Calculated properties

Formula & Symmetry & Method & Mean electronic relative permittivity & Long-wavelength refractive index (mean over directions) & Birefringence (extraordinary less ordinary index) \\
\hline
Cs2RbKH4 & P4/mmm & PBEsol & 3.108 & 1.763 & -0.013 \\